According to DFT-r2SCAN, a vanadium-on-hafnium substitution in t-hafnium dioxide (remark: a lower state may be missing) has a number of singly occupied orbitals in the -4 charge state of 3. At the DFT-r2SCAN level, a magnesium-on-aluminum substitution in ordered In0.25Al0.75P [P-43m, #215] (chemically ordered alloy) shows a number of singly occupied orbitals in the 0 charge state of 1 and a number of singly occupied orbitals in the -1 charge state of 0.0. According to DFT-r2SCAN, Au on Al's site in InAl3As4 [P-43m] (an ordered alloy) (remark: the spin is unsure; a lower state may be missing) has a number of singly occupied orbitals in the +1 charge state of 1 and an on-site magnetic moment of Au in the +1 charge state, integrated over the PAW sphere of 0.12 μ_B. At the r²SCAN+rVV10 level, Ni on Mg's site in MgZnSe2 [P-4m2] (an ordered alloy) shows a number of singly occupied orbitals in the +1 charge state of 3, a number of singly occupied orbitals in the 0 charge state of 2, a number of singly occupied orbitals in the -1 charge state of 1, an on-site magnetic moment of Ni in the +1 charge state, integrated over the PAW sphere of 1.51 μ_B, an on-site magnetic moment of Ni in the 0 charge state, integrated over the PAW sphere of 1.46 μ_B and an on-site magnetic moment of Ni in the -1 charge state, integrated over the PAW sphere of 0.91 μ_B.